Simulation summary

Formula & Symmetry & Theory & Remark & Top optical phonon [cm⁻¹] \\
\hline
Ga7N2P3As2 & Cm & GFN1-xTB (tight binding) & without LO-TO splitting & 402 \\